First-principles data

r2SCAN+rVV10 run on CaSr4Te5 (I4/mmm, No. 139) finished: calculated minimum direct energy gap = 2.089 eV
DFT-PBEsol run on Zn3Co4Fe (P4/mmm, No. 123) finished: V/N = 11.2 A^3/atom
hybrid DFT (HSE06) run on B4NP2As (Cm) finished: calculated minimum direct energy gap = 1.652 eV, hole conductivity effective mass (directional harmonic mean) = 0.272 m_0
r2SCAN50 run on Cs3P (P6/mmm, No. 191) finished: calculated minimum direct energy gap = 1.017 eV
MACE-MPA-0 (machine-learned potential) run on Pt2Si3Ge (Pm, No. 6) finished: V/N = 16.8 A^3/atom
DFT (LDA) run on PbInScCl6 (P312, No. 149) (remark: doubtful: it relaxed to a cell whose proportions differ from the given one's by over 8%) finished: V/N = 28.1 A^3/atom
DFT (r2SCAN) run on Sn3CuBa (I4mm, No. 107) finished: V/N = 26.9 A^3/atom
DFT (r2SCAN) run on In3Rh2 (P-3m1, No. 164), under 4 GPa pressure (remark: without LO-TO splitting) finished: highest Γ-point phonon frequency = 208 cm⁻¹
SevenNet-l3i5 (machine-learned potential) run on HgZn3SeTe3 (Pmm2), +3.38% shear strain between [100] and [010] (remark: without LO-TO splitting) finished: highest Γ-point phonon frequency = 183 cm⁻¹
PBEsol+DMFT run on Cr4MnMgSe8 (F-43m, No. 216) finished: largest persistent d-electron local moment in the paramagnet = 4.749 μ_B, largest instantaneous d-shell magnetic moment = 4.778 μ_B
PBE0 run on CaO3 (Aea2, No. 41), ε_biax = +0.5% in the (001) plane finished: calculated minimum direct energy gap = 5.368 eV
DFT-PBEsol run on In2SeI4 (I4/mmm) finished: hole conductivity effective mass (directional harmonic mean) = 0.248 m_0
DFT-PBEsol run on AlZrC2 (P4/mmm, No. 123) (remark: without LO-TO splitting) finished: highest Γ-point phonon frequency = 657 cm⁻¹
hybrid DFT (HSE06) run on Li2ScMnSe4 (P2/m) finished: net spin moment = 0.50 μB per atom
DFT-PBEsol run on TaWMo2 (C2/m) finished: V/N = 15.9 A^3/atom
DFT (LDA) run on TiW3C4 (Pmm2, No. 25) (remark: doubtful: it includes the strain energy of another functional's geometry) finished: enthalpy of formation = -0.23 eV atom⁻¹
DFT-PBEsol run on Ag3CuAu4Sc4 (I4mm, No. 107) finished: electronic density of states near the Fermi level (within about 0.4 eV) = 0.369 states/eV per atom, Voigt–Reuss–Hill shear modulus = 45.71 GPa, Young's modulus E in the Hill approximation = 122.0 GPa, highest Gamma-point phonon wavenumber of the calculated cell = 246.1 cm⁻¹, mixing energy relative to ScAuAg and ScAuCu in the P4/mmm structure = 7.949 meV per atom, Hill-averaged Poisson ratio = 0.335
DFT (r2SCAN) run on MgZr3 (Pmmm, No. 47) (remark: without LO-TO splitting) finished: highest Γ-point phonon frequency = 246 cm⁻¹
HSEsol run on CuPdRuNb (Pmmm, No. 47) finished: calculated energy gap = 0.00 eV
MACE-MPA-0 (machine-learned potential) run on MgHg2Te3 (Cmc21) finished: Voigt–Reuss–Hill shear modulus = 13.29 GPa, Young's modulus E in the Hill approximation = 35.29 GPa, Hill-averaged Poisson ratio = 0.328, vL (polycrystal) = 2.900 km s⁻¹, transverse acoustic velocity vT in polycrystalline form = 1.467 km s⁻¹, Debye characteristic temperature from elastic data = 148.0 K
HISS+SOC run on Al7InN8 (P3m1, No. 156), using the GaAl7N8 cell parameters finished: calculated energy gap = 3.44 eV
GW (G0W0@r2SCAN) run on NbCu3S3Se (R3m, No. 160) finished: calculated minimum direct energy gap = 2.892 eV
DFT-PBEsol run on MgBa2B2O6 (C2/m, No. 12) (remark: without LO-TO splitting) finished: highest Γ-point phonon frequency = 1220 cm⁻¹
MACE-MPA-0 (machine-learned potential) run on Zr2HfN (C2, No. 5), -1% uniaxial strain parallel to [100] (remark: without LO-TO splitting) finished: highest Γ-point phonon frequency = 483 cm⁻¹
hybrid DFT (HSE06) run on Rb4OBrI (I4mm, No. 107) finished: calculated energy gap = 1.86 eV
DFT-PBEsol run on RbAuSeS (Pmc21) finished: calculated energy gap = 1.01 eV
TM run on CrTa5 (C2/m, No. 12), +1% uniaxial strain parallel to [001] finished: electronic density of states near the Fermi level (within about 0.2 eV) = 1.196 states/eV per atom
rVV10 run on Au3SF2 (Immm), +0.8% uniaxial strain along [100] finished: softest optical mode frequency at q = 0 (negative if unstable) = -95.68 cm⁻¹
mBEEF run on AuVTi2 (P4/mmm, No. 123) finished: enthalpy of formation = -0.33 eV atom⁻¹
DFT (r2SCAN) run on Cd2ZnSSe2 (P3m1, No. 156) finished: calculated energy gap = 0.00 eV
LDA+SOC run on V2NbTa4 (Cmmm, No. 65) finished: electronic density of states near the Fermi level (within about 0.4 eV) = 1.058 states/eV per atom
DFT (r2SCAN) run on Ti2CSi (P6_3/mmc, No. 194), ε_biax = +1% in the (0001) plane finished: ε⊥ (normal to the (0001) plane) = -0.590 %